Simulation summary

r2SCAN predicts that Li4ZrF8 (#62) has an effective mass of electrons of 7.40 m0. r2SCAN+rVV10 predicts that RbAgAu2S2 (#12) has an effective mass of electrons of 0.40 m0. r2SCAN+U gives Na3Ni5O10 (P-1) an effective mass of electrons of 2.50 m0. r2SCAN gives Lu4(Te4O10)(SO4)4 (#2) an effective mass of electrons of 1.30 m0. r2SCAN+U+rVV10 predicts that Na6MnI2Br6 (Fm-3m) has an effective mass of electrons of 0.36 m0. r2SCAN gives ordered Ba0.5Sr0.5ZnF4 (#82) an effective mass of electrons of 0.57 m0. r2SCAN predicts that Na2Ge2S5 (Cmcm) has an effective mass of electrons of 1.00 m0. r2SCAN+rVV10 gives AgGaCl5 (#15) an effective mass of electrons of 2.60 m0. r2SCAN predicts that CaPd2F6 (#15) has an effective mass of electrons of 3.80 m0. r2SCAN+rVV10 predicts that KPuBr4 (#12) has an effective mass of electrons of 7.30 m0. r2SCAN+rVV10 predicts that Rb2AcSbTe4 (#10) has an effective mass of electrons of 0.28 m0. r2SCAN predicts that CaCuMg14O16 (Pmmm) has an effective mass of electrons of 5.00 m0.